Calculated properties

Calculations on O vacancy near the amorphous HfO2/amorphous SiO2 interface (model 2) (1.2 Å into the amorphous SiO2 from interface 1, total charge 0, reaction: Si-Si + HF → Si-F + H-Si) with r2SCAN (remark: one path at one site in one model; an end point may not be fully relaxed; may include a change elsewhere in the stack; the reactants have a lower arrangement; the products have a lower arrangement; not checked against measurements) yield an energy of the final state relative to the initial state of -0.42 eV. With HSE06 on r²SCAN geometries, we obtain for an H that isn't a hydroxyl's at an O vacancy holding one H (charge 0; with one electron trapped on metals) in amorphous In-Ga-Zn oxide (In:Ga:Zn = 1:3:2) (remark: not checked against measurements; a learned potential made the glass; such forms are almost never the stable ones; some sites may ionize in a larger cell; some sites have a separate and much higher structure than the next lower charge's) a ¹H A_iso, averaged over the 7 sites where it is bonded to 1 Ga and 1 Zn of 68 MHz and a ¹H A_iso, averaged over the 3 sites where it is bonded to 1 In and 1 Ga of 97 MHz. With r²SCAN+rVV10, we obtain for initially bare Rh(111), after adsorbing 8.0 F per nm² (0.75 nm² cell) (remark: r2SCAN+rVV10's magnetism here may be an artefact) a Q_Bader (mean, before modification) of surface Rh that ends up bonded to 1 added F of -0.05 e, a mean atoms-in-molecules (AIM) Bader charge after the modification for surface Rh having 1 added F in its coordination shell of 0.26 e, a mean d(Rh–Rh) of intact back bonds, pre-modification, surface Rh receiving 1 added F of 2.668 angstrom and a ⟨d(Rh–Rh)⟩ of the intact back bonds after modification for surface Rh bonded to 1 of the added F atoms of 2.666 angstrom. Calculations on the reaction O-GaEt2* + OH → O-GaEt(OH)* + Et (ligand's substitution by a radical; following O-H* + GaEt3 → O-GaEt2* + C2H6; the grafted Ga is bonded to one O and one OH of the surface) on α-cristobalite SiO2(101) with 4.9 single silanols per nm² (1.63 nm² cell) with ωB97M-V//r²SCAN+rVV10 (remark: not checked against measurements) yield a reaction energy ΔE, separated reactants → separated products of -1.56 eV, a reaction energy ΔE, separated reactants → separated products, at the most favorable site found of -1.78 eV, a reaction energy ΔE, separated reactants → adsorbed products (before desorption) of -1.88 eV and an energy needed to release the adsorbed product into the gas phase of 0.32 eV. With PBE0-D3(BJ)//ωB97X-D3(BJ), we obtain for the gas-phase dissociation PdF(acac) → PdF + acac (acac: acetylacetonato) (remark: not checked against measurements) a BDE at 0 K of 2.78 eV. Calculations on an O atom (neighbours Zn at 1.99 Å (which has 4 O), In at 2.09 Å (6 O), In at 2.11 Å (4 O), In at 2.22 Å (6 O); 3.51 Å from the defect) at an O vacancy (charge 0; the missing O was bonded to 3 In; nearest metals In at 1.7 Å, In at 2.1 Å, In at 3.4 Å, In at 3.6 Å and In at 3.8 Å) in amorphous indium-zinc oxide (2:1 In:Zn) with r²SCAN ΔSCF (remark: not checked against measurements; a learned potential made the glass; it may ionize in a larger cell) yield an O 1s XPS binding energy shift vs. the mean over O atoms in the defect-free film of -0.20 eV. With RPBE//rev-vdW-DF2, we obtain for H abstraction, Mo((CH3)3CN)2(N(CH3)2)2(ads) → Mo((CH3)3CN)2(CH3NCH2)(N(CH3)2)(ads) + H(ads), on Mo(321) with 5.4 Si atoms/nm² preadsorbed (surface cell area 1.67 nm²) (remark: the reactant is unbound in this method, so this means little) an Ea from the adsorbed reactant of 0.58 eV. Calculations on interstitial Ru in cubic La2O3 (Ia-3) (in the growth that favours it most, with chemical potentials relative to the elements of 0 eV for Ru) with r²SCAN with HSE06 band edges (remark: a lower state may be missing; not converged with the cell's size; an unsure finite-size correction; not checked against measurements) yield a formation energy E_f of the defect with charge +6 for a Fermi level at the top of the valence band of -6.02 eV. Calculations on the reaction Mo(NH)(PF3)2* → Mo(NH)(PF3)* + PF3* on Mo/N-terminated β-Mo2N(001) with r²SCAN+rVV10//rev-vdW-DF2 (remark: this method puts whole depositions too far uphill) yield a reaction energy relative to isolated adsorbed species, without coadsorbate interactions of -0.03 eV. With rev-vdW-DF2, we obtain for the elementary step SiH2Cl2* → SiHCl2* + H* on CoSi(100) (Co/Si termination, CH2CHCH2 precoverage 3.4 nm⁻²) (surface cell area 1.17 nm²) (remark: the layer rearranges into a higher form than its reference, and a lower one may exist) a Si-H bond length in the transition state (breaking bond) of 2.62 angstrom, a transition-state imaginary-mode wavenumber with immobile slab atoms, sign dropped of 447 cm^-1, a Bader charge on the adsorbate in the transition state (net) of -0.46 e and a change in forward activation energy on including zero-point energy of -0.06 eV. Calculations on interstitial Os in Ta5N6 (P63/mcm) with PBEsol on r²SCAN geometries (remark: not checked against measurements) yield a dissolution energy of Os, referenced to bulk Os of 5.36 eV. Calculations on Ti(CH2)Cl3 adsorbed on the Si/Ti-terminated Ti5Si3(0001) surface with rev-vdW-DF2 (remark: the program warned about an electronic state) yield a smallest bond length between Ti of the adsorbate and Si of the surface of 2.45 angstrom, a shortest bond from adsorbate Ti to surface Ti of 2.80 angstrom, a smallest bond length between C of the adsorbate and Ti of the surface of 2.20 angstrom, a smallest bond length between H of the adsorbate and Ti of the surface of 1.99 angstrom, a smallest bond length between Cl of the adsorbate and Ti of the surface of 2.45 angstrom and an intra-adsorbate Ti–C bond length of 2.19 angstrom. With r2SCAN, we obtain for a Zn atom (bonded to 4 O at 1.97 to 2.04 Å) in amorphous In-Ga-Zn oxide (In:Ga:Zn = 5:1:3) (defect-free, quenched sample 5) (remark: such values missed their lab check; a learned potential made the glass; the sign means little, as η is near 1) a C_Q(⁶⁷Zn) of 9.6 MHz and an EFG tensor asymmetry of 0.98. Calculations on a Si atom (bonded to 2 H and N, and to 2 O of the surface) of intact adsorbed SiH3(NMe2) on hydroxylated monoclinic HfO2(-111), with 2.3 terminal OH and 2.3 bridging OH per nm² (coverage 0.76 per nm²) with HSE06 ΔSCF on r²SCAN+rVV10 geometries (remark: not checked against measurements) yield a core-level Si 2p3/2 binding-energy shift (relative to Si bonded to 3 H and N in gaseous SiH3(NMe2)) of -0.41 eV. Calculations on the point defect Mo_Hf in HfC (Fm-3m) (chemical potentials bounded by the elemental phases or spontaneous vacancy formation, competing compounds not considered) with RPBE on r²SCAN geometries (remark: not checked against measurements) yield a dissolution energy of Mo from bulk Mo (Hf-rich) of 1.24 eV and a dissolution energy of Mo from bulk Mo (C-rich) of 0.12 eV. With HSE06 ΔSCF on r²SCAN geometries, we obtain for an In atom (with a share of the trapped electrons; neighbours O at 2.18, 2.24, 2.29 and 2.33 Å; nearest metal In at 3.00 Å; 2.67 Å from the defect) at an O vacancy holding one H (charge -1; as H on metal; the missing O was bonded to 3 In and 1 Ga; nearest metals In at 2.1 Å, In at 2.2 Å, Ga at 2.5 Å, In at 2.7 Å and In at 3.6 Å) in amorphous indium-gallium oxide (3:1 In:Ga) (remark: not checked against measurements; a learned potential made the glass; it may ionize in a larger cell; metals trap two of the electrons, and in HSE06 such forms are almost never as stable as charge +1; without the cell's charged background, about 0.2 eV higher per unit of positive charge) an In 3d XPS binding energy shift vs. the mean over In atoms in the defect-free film of -0.78 eV. With optB86b-vdW on r²SCAN geometries, we obtain for Li migration by the vacancy mechanism in ScAl (Pm-3m) (on Sc's site, paired with a vacancy of Sc) (remark: not checked against measurements; the whole cell distorts, so it may depend on the cell's size; an upper bound; activation energies built on it missed their lab check) a migration energy for three-dimensional diffusion of 1.67 eV and an energy of the highest solute–vacancy exchange transition state above the lowest-energy solute–vacancy pair of 1.14 eV. With DD-PBE0 on HSE06 geometries, we obtain for the Ga_As–Si_As center in zincblende GaAs (F-43m) (charge 0, spin 1/2, about C1 symmetry, nucleus: As with 4 Ga at 2.46 to 2.48 Å, 3.82 Å from the atom with the most spin) (remark: sensitive to the k-mesh) a ⁷⁵As nuclear quadrupole coupling constant of 24.9 MHz and a ∫(ρ↑ − ρ↓) dV over the atom's Voronoi cell of 0.035 electrons. With detailed balance with unit sticking on rev-vdW-DF2, we obtain for the HfF4/HfSi(210) adsorption system (Si-terminated surface, crystal axes chosen so that b < c < a) (remark: this method missed its lab check on binding energies) a lg(k_des/s⁻¹) at T = 200 °C of -6.0, a lg(k_des/s⁻¹) at T = 300 °C of -2.0 and a lg(k_des/s⁻¹) at T = 400 °C of 0.8. Calculations on the reaction SiHCl3* → SiCl3* + H* on Si-terminated NbSi2(10-12) precovered with 3.9 CH3O per nm² (surface cell area 1.53 nm²) with harmonic transition-state theory on rev-vdW-DF2 (remark: this method missed its lab check on clean surfaces' barriers; the saddle is mainly another motion than the bond's breaking; may be too fast, as any rise to the separated fragments isn't counted) yield a log10 of the reactive sticking probability at 300 °C, assuming no blocking by the layer of -1.8. With ωB97M-V/SMD//B3LYP-D4 with no outer waters, we obtain for aqueous-phase [Hf(C7H3NO4)(OH)2(H2O)2] (pentagonal bipyramidal, singlet, ligand bound by 2 carboxyl O and 1 ring N; ligand, in any protonation state: dipicolinate) an intrinsic atomic orbital partial charge on hafnium of 1.70 e, an intrinsic atomic orbital charge on the dipicolinate ligand of -1.16 e, a mean IAO charge of the hydroxo ligands of -0.47 e, an average net charge per water ligand from IAO population analysis of 0.20 e and a net atomic charge of the most positive H from IAO population analysis of 0.447 e. Calculations on an O atom (bonded to 3 Ga at 1.88 to 2.01 Å) in amorphous Ga-Zn oxide (Ga:Zn = 5:1) (defect-free, quenched sample 4) with HSE06 on r²SCAN geometries (remark: such values missed their lab check; a learned potential made the glass) yield a ¹⁷O quadrupole coupling constant (C_Q) of 6.08 MHz. Calculations on an ordered monolayer of the carboxylic acid C11H5F17O2 (R-COOH → RCOO* + ½ H2, R = 1H,1H,2H,2H-perfluorodecyl) on bare Co(0001) substrate (surface density 3.81 molecules per nm², 2 in each cell) with rev-vdW-DF2 (remark: this kind of calculation missed its lab check; such changes were mostly too negative) yield a work-function modification Δϕ due to the coating of 0.66 eV. With HSE06 on r²SCAN geometries, we obtain for a Ga atom (bonded to 4 O; 3.61 Å from the defect) at an O vacancy (charge 0; the missing O was bonded to 3 In and 1 Ga; nearest metals Ga at 1.6 Å, In at 2.1 Å, In at 2.6 Å, In at 2.6 Å and Ga at 3.6 Å) in amorphous indium-gallium oxide (1:1 In:Ga) (remark: such values missed their lab check; a learned potential made the glass) a C_Q(⁷¹Ga) of 15.9 MHz. With PBEsol (partly with r²SCAN force constants) + T-matrix and Boltzmann transport, we obtain for the point defect H_C in 4H-SiC (4H, C k site, -1 charge state, off-center H, free-carrier scattering neglected, directionally averaged) (remark: the same calculation in r2SCAN missed its lab check on dopants that give free carriers; the defect's scattering is probably a little low; from a small supercell, whose images affect the defect strongly; rough, as a distortion around the defect is nearly unstable) a number density of defects degrading the 300 K lattice thermal conductivity by 10% of 9.4e+17 cm^-3 and a number density of defects degrading the 300 K lattice thermal conductivity by 50% of 1.8e+19 cm^-3. Calculations on Co_4 on β-Si3N4(10-10) (4.5 NH2 nm⁻² and 4.5 NH nm⁻²) (energetically preferred flat adsorption geometry) with r²SCAN+rVV10 (remark: may include a change of the surface itself; the flat form isn't level) yield a shortest Co-Co distance in the cluster of 2.22 angstrom, a d_min to surface N of 2.04 angstrom, a net Bader charge of the cluster of -0.01 e, a Σm_Hirshfeld over the cluster atoms (spin only) of 8.1 μ_B and an adhesion energy from a single-point free-cluster reference at the supported geometry (positive if bound) of 3.33 eV. Calculations on an O atom (neighbours Ga at 1.82 Å (which has 4 O), In at 2.12 Å (6 O), In at 2.19 Å (5 O)) in amorphous InGaZnO_x (In/Ga/Zn molar ratio 1/2/1) (pristine structure from quench run 8, 1 eV line broadening, absolute energy scale set by the measured peak of ZnO) with r²SCAN with half a core hole (remark: such values missed their lab check; a learned potential made the glass) yield an O K-edge absorption onset at a cross section of 0.25 Mb of 531.97 eV, an intensity-weighted mean energy of the O K-edge absorption (528–548 eV) of 538.77 eV, a location of the 1st of 3 maxima in the O K-edge absorption cross-section of 534.5 eV, a position of the 2nd of 3 oxygen K-edge absorption peaks of 536.6 eV and an energy position of peak 3 of 3 in the O K-edge absorption spectrum of 545.2 eV. Calculations on diffusion of the interstitial B in bulk MnP-type NiSi with r2SCAN (remark: not checked against measurements) yield a migration energy (Em) of 0.95 eV. With r2SCAN, we obtain for a Zn atom (bonded to 4 O; 3.59 Å from the defect) at an O vacancy holding one H (charge -1; as H on metal; the missing O was bonded to 2 Ga and 1 Zn; nearest metals Zn at 1.7 Å, Ga at 1.7 Å, Ga at 2.1 Å, Zn at 3.4 Å and Ga at 3.5 Å) in amorphous gallium-zinc oxide (1:1 Ga:Zn) (remark: not checked against measurements; a learned potential made the glass; metals trap two of the electrons; without the cell's charged background, about 0.2 eV higher per unit of positive charge; with the core hole its sign may differ) a ΔEB(Zn 1s, initial state) with respect to the pristine-film Zn average of 0.11 eV and a change in the atom's initial-state Zn 1s binding energy on introducing the defect of -0.07 eV. Calculations on the point defect Sr_Al in wurtzite AlN (charge state +1, S = 1, approximately Cs symmetry) with PBEsol on HSE06 geometries yield a total spin population on the Al atoms of 0.03 electrons, a total spin population on the N atoms of 1.86 electrons and a total spin population on the Sr atoms of 0.11 electrons. With optB88-vdW//rev-vdW-DF2, we obtain for AlH2(N(CH3)2) adsorbed on Al-terminated D023-ZrAl3(110) (remark: the same calculation in rev-vdW-DF2 missed its lab check on binding energies) an adsorption free energy in the harmonic approximation at 200 °C and 10 Pa of -1.09 eV, an adsorption free energy in the harmonic approximation at 300 °C and 10 Pa of -0.81 eV and an adsorption free energy in the harmonic approximation at 400 °C and 10 Pa of -0.54 eV. Calculations on O-site N near the a-SiO2/a-InGaZnO4 interface (1.3 Å deep in the a-InGaZnO4 layer measured from interface 1, bonded to 1 Ga and 2 In) with HSE06 (remark: one site in one model; includes a wider rearrangement of the stack; not converged with the cell's size; an unsure charge correction; this method missed its lab check) yield an effective correlation energy U for defect charge q = +3 of -0.85 eV.